First-principles data

* amorphous HfO₂ with 6.7×10¹⁴ OH/cm², reaction O-H* + Si3H8 → O-SiH(SiH3)2* + H2, 1.19 nm² periodic slab, gas held at 10 Pa: transition-state theory on rev-vdW-DF2//r²SCAN+rVV10 (remark: this method missed its lab check on sticking probabilities; one patch of a glass that a learned potential made) Arrhenius activation energy at 250 °C, relative to the adsorbed state 0.91 eV, log10 of the rate constant from the adsorbed state in s⁻¹ at 250 °C 2.2, log10 k_r (reverse reaction, k_r in s⁻¹) at 250 °C -5.1, log10 of the reactive sticking probability at 250 °C -9.6
* amorphous SiO₂ with 4.1×10¹⁴ OH/cm², reaction [C8H17O3P]H* + HfCl4 → [C8H17O3P]HfCl3* + HCl at a full inhibitor layer of octylphosphonic acid (bound by OctPO3H2 + OH* → PC8H18O3* + H2O; 4.1 per nm²), less one molecule per cell,, 1.45 nm² periodic slab, gas held at 10 Pa: transition-state theory on r²SCAN+rVV10 (remark: not checked against measurements; a higher saddle may lie on the way; from a constrained structure, not a true saddle; one patch of a glass that a learned potential made; the products lie above the transition state; the reference layer relaxed to a lower form; the slab has a lower form; with estimated vibrations) Arrhenius activation energy at 250 °C, relative to the adsorbed state 0.27 eV, log10 A (s⁻¹), reaction from the adsorbed state, 250 °C 12.3, log10 of the rate constant from the adsorbed state in s⁻¹ at 250 °C 9.8, log10 of the reactive sticking probability at 250 °C -1.5
* bare Cu(111) surface, reaction RuO4 → RuO4* (between the inhibitors) at a full inhibitor layer of butyltrihydroxysilane (bound by Si(nBu)(OH)3 → SiC4H11O3* + ½ H2; 5.4 per nm²), less one molecule per cell,, 1.48 nm² periodic slab, gas held at 10 Pa: transition-state theory on r²SCAN+rVV10 (remark: not checked against measurements; from a constrained structure, not a true saddle; the inhibitors move aside, over an unknown barrier; the reference layer relaxed to a lower form; the top may be a constrained point on the way into the layer; with estimated vibrations) Arrhenius activation energy at 250 °C, relative to the adsorbed state 0.23 eV, log10 A (s⁻¹), reaction from the adsorbed state, 250 °C 11.9, log10 of the rate constant from the adsorbed state in s⁻¹ at 250 °C 9.6, log10 k_r (reverse reaction, k_r in s⁻¹) at 250 °C -3.2, log10 of the reactive sticking probability at 250 °C 0.0
* bare W(110) surface, reaction C5H7N2* + H2O → IMe + OH* at a full inhibitor layer of 1,3-dimethylimidazol-2-ylidene (bound by IMe → C5H7N2* + ½ H2; 3.4 per nm²), 1.48 nm² periodic slab, gas held at 10 Pa: transition-state theory on r²SCAN+rVV10 (remark: this method missed its lab check on layers' densities and losses; other bonds change too) Arrhenius activation energy at 250 °C, relative to the adsorbed state 0.49 eV, log10 A (s⁻¹), reaction from the adsorbed state, 250 °C 11.2, log10 of the rate constant from the adsorbed state in s⁻¹ at 250 °C 6.4, log10 k_r (reverse reaction, k_r in s⁻¹) at 250 °C 5.7, Arrhenius activation energy for desorption of the gaseous product at 250 °C 1.65 eV, log10 of the prefactor of desorption of the gaseous product in s⁻¹ at 250 °C 19.6
* pristine TiN(100), reaction [C2H5S]* + Ru(tmm)(CO)3 → [C2H5S]Ru(tmm)(CO)2* + CO (Ru(tmm)(CO)3 = tricarbonyl(trimethylenemethane)ruthenium) at a full inhibitor layer of diethyl sulfide (bound by Et2S → C2H5S* + C2H5*; 2.2 per nm²), 1.78 nm² periodic slab, gas held at 10 Pa: transition-state theory on optB88-vdW//r²SCAN+rVV10 (remark: not checked against measurements; a higher saddle may lie on the way; an unconfirmed saddle; with estimated vibrations) Arrhenius activation energy at 250 °C, relative to the adsorbed state 1.75 eV, log10 of the rate constant from the adsorbed state in s⁻¹ at 250 °C -3.8, log10 of the reactive sticking probability at 250 °C -13.0
* Si(100)-(2×1), with one OH and one H on each dimer, and every OH on the same side of the row, reaction O-H* + MoCl5 → O-MoCl4* + HCl, 1.18 nm² cell, gas at 10 Pa: transition-state theory on optB88-vdW//r²SCAN+rVV10 (remark: r2SCAN+rVV10 missed its lab check on sticking probabilities; a lower, reacted state exists; includes a surface proton's move; other bonds change too) Arrhenius activation energy at 250 °C, relative to the adsorbed state 0.70 eV, log10 of the rate constant from the adsorbed state in s⁻¹ at 250 °C 7.9
* bare Ru(0001) surface, reaction TiBr4 → TiBr3* + Br* at a full inhibitor layer of (dimethylamino)trimethylsilane (bound by SiMe3(NMe2) → SiC5H14N* + ½ H2; 1.9 per nm²), 1.57 nm² periodic slab, gas held at 10 Pa: transition-state theory on r²SCAN+rVV10 (remark: not checked against measurements; from a constrained structure, not a true saddle; the adsorbed precursor is ionized, so this holds only at about one per cell; the inhibitors move aside, over an unknown barrier; the top may be a constrained point on the way into the layer; with estimated vibrations) Arrhenius activation energy at 400 °C, relative to the adsorbed state 0.17 eV, log10 A (s⁻¹), reaction from the adsorbed state, 400 °C 12.8, log10 of the rate constant from the adsorbed state in s⁻¹ at 400 °C 11.6, log10 of forward reaction events per site per second at 400 °C, disregarding the reverse reaction 4.0
* amorphous MoO3 with 4.1 OH per nm² (a model of molybdenum's native oxide), carrying the product of O-H* + Ru(tmm)(CO)3 → O-Ru(CO)3(tmm·H)*, reaction Ru(CO)3(tmm·H)* + H2 → Ru(CO)2(tmm·H)(H2)* + CO, 1.46 nm² periodic slab, gas held at 10 Pa: transition-state theory on HSE06-D3(BJ)//r²SCAN+rVV10 (remark: not checked against measurements; one patch of a glass that a learned potential made; the ligand could probably leave far faster unaided; with estimated vibrations) Arrhenius activation energy at 250 °C, relative to the adsorbed state 1.49 eV, log10 of the rate constant from the adsorbed state in s⁻¹ at 250 °C -0.9, log10 k_r (reverse reaction, k_r in s⁻¹) at 250 °C 7.8, log10 of the reactive sticking probability at 250 °C -12.1